DFT results

We ran r2SCAN on tetragonal Sc3MgIn4 (space group I4/mmm) and found that its average atomic basin volume of scandium from Bader analysis is 13.8 Å3, its average atomic basin volume of magnesium from Bader analysis is 7.5 Å3 and its average atomic basin volume of indium from Bader analysis is 32.0 Å3.

We ran r2SCAN on monoclinic SrAg7F12 (space group Cm) and found that its Fermi-level DOS projected onto Ag 4d orbitals (per eV per Ag atom) is 0.17, its Fermi-level DOS projected onto Sr 4d orbitals (per eV per Sr atom) is 0.002 and its Fermi-level DOS projected onto F 2p orbitals (per eV per F atom) is 0.052.

When orthorhombic BaAu3In2 (space group Cmcm) is calculated with r2SCAN, the reflectance at a wavelength of 450 nm is 56 %, the reflectance at a wavelength of 550 nm is 57 %, the reflectance at a wavelength of 633 nm is 64 % and the reflectance at a wavelength of 650 nm is 64 %.

We ran r2SCAN on rhombohedral Y8NiSe3S4 (space group R-3m) and found that its spectral width of the hyperbolic regime is 0.00 eV and its avg. Im ε_inter for λ from 800 to 2500 nm is 27.

When orthorhombic SrMg4Ga (space group Cmcm) is calculated with r2SCAN, the Fermi-level DOS projected onto Sr 4d orbitals (per eV per Sr atom) is 1.00, the Fermi-level DOS projected onto Ga 4s orbitals (per eV per Ga atom) is 0.028 and the Fermi-level DOS projected onto Ga 4p orbitals (per eV per Ga atom) is 0.69.

When MnCoRhSi (space group F-43m) is calculated with r2SCAN (remark: metallic, and in good metals electrons carry most of the heat), the bulk modulus divided by modulus of rigidity is 2.31, the longitudinal speed of sound is 6.48 km/s, the shear wave velocity is 3.40 km/s, the mean sound velocity vm is 3.80 km/s, the Debye temperature TD is 492 K and the minimum lattice thermal conductivity is 1.4 W/mK.

We ran r2SCAN on TiMn2Fe (space group F-43m) and found that its net magnetic moment μ is 0.50 μ_B/atom.

When orthorhombic Ca2Cu3As4 (space group Ibam) is calculated with r2SCAN, the Im ε_inter at ħω = 3 eV is 11 and the Im ε_inter at ħω = 5 eV is 8.8.

When α-nickel molybdate is calculated with HSE06, the calculated band-gap energy is 4.07 eV. In experiments on NiMoO4 (C2/m), the band gap is 2.2 eV.

When tetragonal Ta2VW5 (space group I4/mmm) is calculated with r2SCAN, the Im ε_inter at ħω = 0.5 eV is 47, the Im ε_inter at ħω = 0.75 eV is 30, the Im ε_inter at ħω = 1 eV is 26, the Im ε_inter at ħω = 1.25 eV is 27, the Im ε_inter at ħω = 1.5 eV is 27 and the Im ε_inter at ħω = 2 eV is 22.

When orthorhombic POCl3 (space group Pnma) is calculated with r2SCAN+rVV10, the P-site Vzz is -6.61 ×10²¹ V/m², the asymmetry parameter η of the P EFG tensor is 0.01, the O-site Vzz is 7.50 ×10²¹ V/m², the asymmetry parameter η of the O EFG tensor is 0.03, the magnitude of the O quadrupole coupling constant is 4.64 MHz and the highest nuclear quadrupole resonance frequency of oxygen is 1.39 MHz.

We ran r2SCAN on cubic Sr3Ru4Ga4 (space group I-43m) and found that its Im ε_inter at ħω = 0.5 eV is 65, its Im ε_inter at ħω = 0.75 eV is 68, its Im ε_inter at ħω = 1 eV is 48, its Im ε_inter at ħω = 1.25 eV is 41, its Im ε_inter at ħω = 1.5 eV is 27 and its Im ε_inter at ħω = 2 eV is 12.

When monoclinic Tl3OsBr2Cl6 (space group C2/m) is calculated with r2SCAN+rVV10, the electron effective mass along the b axis is 2.1 m₀, the electron effective mass m* along a direction tilted 4° from the reciprocal axis a* is 5.4 m₀ and the me* at 4° from c is 10 m₀.

When tetragonal Y3RuAu2 (space group P4/mmm) is calculated with r2SCAN, the colour parameter L* is 77, the a* value is -6, the b* value is 15 and the chroma C* is 16.

We ran r2SCAN on rhombohedral Y2Ag3Cd3 (space group R3m) and found that its average atomic basin volume of yttrium from Bader analysis is 15.9 Å3, its average atomic basin volume of silver from Bader analysis is 23.6 Å3 and its average atomic basin volume of cadmium from Bader analysis is 22.5 Å3.

When tetragonal La4Cu (space group I4/m) is calculated with r2SCAN, the Im ε_inter at ħω = 3 eV is 8.7 and the Im ε_inter at ħω = 5 eV is 3.9.